Calculations on a (110)-oriented surface of K3Ir4Sn4 [I-43m] (different surface termination) with r2SCAN+rVV10 yield an E_surf of 0.98 J/m².
Calculations on EuThF6 [P-6m2] with DFT-r2SCAN (remark: the magnetic order is undecided) yield a net magnetic moment μ of 0.85 μB/atom.